Crystal, System, Method, Remark, Initial-state O 1s core-level binding energy shift relative to the O average in the defect-free film [eV], Initial-state chemical shift of the O 1s XPS binding energy from the same atom's defect-free value [eV]
low-density a-InGaZnO₄ model with ρ = 5.53 g·cm⁻³, "O atom (bonded to 2 In and 1 Ga; 3.16 Å from the defect) at an O vacancy holding one H (charge +1; as H on metal; the missing O was bonded to 2 In and 1 Ga; nearest metals In at 2.0 Å, In at 2.2 Å, Ga at 2.9 Å, Ga at 3.1 Å and Zn at 3.2 Å)", r2SCAN meta-GGA, "not checked against measurements; a learned potential made the glass; without the cell's charged background, about 0.2 eV higher per unit of positive charge; with the core hole its sign may differ", -0.18, 0.20